Calculations on a (110) film of BaPdS2 (about 11 Å thick) with HSE yield an ionization potential (IP) of 4.1 eV.

With PET-OMAD-S (machine-learned potential), we obtain for a neutral Hg vacancy in HgBiAs (space group P3m1) (27-atom cell, from the pure elements) an E_form of 0.3 eV.

Calculations on a (100) slab of orthorhombic KPbF2Br (space group Cmcm) (11.9 Å film) with HISS yield a theoretical bandgap energy of 5.5 eV.

With r²SCAN, we obtain for the (110) surface of Hf2RhZn (space group P4/mmm) (7.0 Å film) a mean distance to the closest neighbouring atom of 2.756 Å, a z_max − z_min of the slab's atomic positions of 4.971 Å and a shortest interatomic distance of 2.641 Å.

With r²SCAN+D3(BJ), we obtain for Sn on the vanadium site (Sn_V) in hexagonal V2NAs (space group P63/mmc) (1 in 16) a density of electronic states g(E) within roughly 0.4 eV on either side of the Fermi level of 0.752 states/eV per atom.

Calculations on Mn on the Ca site (MnCa) in orthorhombic CaGe2O5 (space group Pbam) (1 in 4) with GGA-PBEsol yield a substitution energy of 4.7 eV.

With LDA, we obtain for a (11-20) slab of hexagonal InVSe2 (space group P-6m2) (6.6 Å film) (remark: doubtful: it includes the strain energy of another functional's geometry) a γ_surf of 1.0 J/m^2.

Calculations on trigonal ScAgSe2 (space group P-3m1) with MACE-MPA-0 (machine-learned potential) yield a compression modulus of 61 GPa.

Calculations on trigonal In3Cu2Co2Sb3 (space group P3m1) with GGA-PBEsol (remark: without LO-TO splitting) yield a highest phonon wavenumber at q = 0 (without LO–TO splitting) of 231 cm^-1.

With r²SCAN, we obtain for a (010) slab of orthorhombic YNiAl3 (space group Pnma) (4.0 Å film) a γ_surf of 1.6 J/m^2.

With GGA-PBEsol, we obtain for a (11-20) slab of AlB2-type BaGa2 (8.7 Å film) a γ_surf of 0.9 J/m^2.

With SCAN, we obtain for monoclinic RbHgSbSe3 (space group P21/c) (remark: doubtful: it includes the strain energy of another functional's geometry) a heat of formation of -0.6 eV/atom.

Calculations on the (110) surface of SrSb2 (space group P21/m) (6.4 Å film) with optB88-vdW yield an ionization potential (IP) of 4.3 eV.

With GGA-PBEsol, we obtain for Se on the O site (SeO) (site 1 of 4) in Zn2SiO4-V (1 in 16) a substitution energy of 5.5 eV.

Calculations on Zn on the Mg site (ZnMg) (site 2 of 3) in orthorhombic Ba2Mg4GaSn3 (space group C222) (1 in 12) with r²SCAN yield a density of electronic states g(E) within roughly 0.4 eV on either side of the Fermi level of 0.330 states/eV per atom.

Calculations on a neutral missing O atom (VO) in trigonal PbPoMnO6 (space group P312) (27-atom cell) with r²SCAN yield a total spin magnetic moment of the cell of 6.999 μ_B and a maximum atom-resolved spin moment of 2.773 μ_B.

With mBEEF, we obtain for the (010) surface of Ru2PtCuAl2 (space group Cmmm) (12.6 Å film) an electron work function of 5.0 eV.

Calculations on wolframite InTaO4 (space group P2/c) with HSE yield a theoretical largest gap near EF of 5.295 eV and a theoretical energy separation between the highest filled and lowest empty states of 5.295 eV.

Calculations on a (110) slab of tetragonal W8Ru (space group I4/mmm) (13.3 Å film) with r²SCAN yield an electron work function of 5.1 eV.

With HSE, we obtain for Cu substituting for Ni (4-fold site) in La2RuNi3Si4 (space group P-4m2) (8.33% Cu) a density of electronic states g(E) within roughly 0.4 eV on either side of the Fermi level of 0.358 states/eV per atom.

Calculations on a 2D form of rhombohedral As (4 layers) with HSEsol yield a theoretical bandgap energy of 0.0 eV. Experiment gives bulk As (grey amorphous) a band gap of 1.2 eV (300 K).

With r²SCAN+D3(BJ)-ATM+SOC, we obtain for monoclinic ordered PtS1.25Te0.75 (space group Pm) a density of electronic states g(E) within roughly 0.4 eV on either side of the Fermi level of 0.234 states/eV per atom.

Calculations on a neutral La vacancy in La2YFe9 (space group R-3m) (36-atom cell, from the pure elements) with GGA-PBEsol yield an E_form of 2.3 eV.

Calculations on Co on the Fe site (CoFe) in tetragonal Hf2Fe2Zn (space group P4/mbm) (1 in 12) with HSE yield a density of electronic states g(E) within roughly 0.4 eV on either side of the Fermi level of 0.503 states/eV per atom, a spin polarization near the Fermi level of 10.56 % and a maximum atom-resolved spin moment of 2.502 μ_B.